Simulation summary

Ca2Cu8SbAs3 in Amm2 | DFT-r2SCAN | average bond length from As to its 6 closest atoms 2.492 Å